Simulation summary

formula  functional  remark  E_m of the substitutional Sn–Ir vacancy pair along [1-10] [eV]  E_m of the substitutional Sn–Ir vacancy pair along [33-2] [eV]
Sn diffusion along the Σ11 (113)[1-10] symmetric tilt grain boundary in fcc Ir  DFT-r2SCAN  this method missed its lab check  1.99  3.01